{"compound": "Ga2 In1 Lu1 O6", "space_group": "#146", "method": "SevenNet-l3i5 (machine-learned potential)", "remark": "doubtful: the cell and its end members may not have kept one structure", "energy of mixing from GaLuO3 and GaInO3 in the R3 structure [meV/atom]": 5.593}